Simulation summary

Within r²SCAN, LaRu2B2 (space group I4/mmm) is found to have a (ρλ)_c of 42.94 10⁻¹⁶ Ω m².
Within r2SCAN+rVV10, Pb3Zn2Se5 (space group R3m) (on the lattice of Pb3Zn2S5) is found to have a min. optical phonon freq. at Γ (imag. as negative) of 12.37 cm⁻¹.
HgMg3STe3 (space group P3m1) was studied in PBEsol (remark: without LO-TO splitting), where its highest-frequency Γ mode without LO–TO splitting equals 356 cm⁻¹.
Ba2Sr2AsSe2I (space group P2/m) was studied in PET-OMat-S+D3(BJ) (machine-learned potential), where its atomic volume equals 35.3 Å^3/atom.
CdZn2Te3 (space group C2221) was studied in Stillinger-Weber (force field), where its incompressibility equals 50 GPa.
Within r²SCAN, YRhC2 (space group Amm2) (-1% uniaxial strain along [010]) is found to have a D(E) averaged from about 0.2 eV below to about 0.2 eV above EF of 0.180 states/eV per atom, a ΔE vs. the undeformed cell of 0.892 meV atom⁻¹ and a uniaxial stress (tension positive) of -2.142 GPa.
Within r²SCAN, MgGeAs2O8 (space group C2/m) (on the lattice of MgGeP2O8) (remark: without LO-TO splitting) is found to have a highest-frequency Γ mode without LO–TO splitting of 985 cm⁻¹.
Within r²SCAN, TaRuNiCu (space group P-1) is found to have a D(E) averaged from about 0.4 eV below to about 0.4 eV above EF of 0.330 states/eV per atom and a highest zone-center phonon frequency of the computed cell of 260.7 cm⁻¹.